Cd4SeO3 (Cm); r2SCAN (remark: doubtful: the cell and its end members may not have kept one structure); energy of mixing from CdSe and CdO in the P63mc structure 78.95 meV/atom